DFT results

Formula	Case	Method	Remark	log₁₀ of the net reaction rate per surface site (s⁻¹) at 150 °C, side reactions ignored	log₁₀ of the net reaction rate per surface site (s⁻¹) at 250 °C, side reactions ignored	log₁₀ of the net reaction rate per surface site (s⁻¹) at 350 °C, side reactions ignored
a-SiO2 slab with 4.1 surface OH per nm²	reaction [C11H19O2]* + Mo(CO)6 → [C11H19O2]Mo(CO)5* + CO at a full inhibitor layer of 2,2,6,6-tetramethyl-3,5-heptanedione (enol) (bound by Hthd + OH* → C11H19O2* + H2O; 1.4 per nm²), less one molecule per cell,, supercell area 1.45 nm², p_gas = 10 Pa	transition-state theory on r2SCAN+rVV10	not checked against measurements; from a constrained structure, not a true saddle; one patch of a glass that a learned potential made; other bonds change too; the slab has a lower form; with estimated vibrations	-23.2	-18.8	-15.9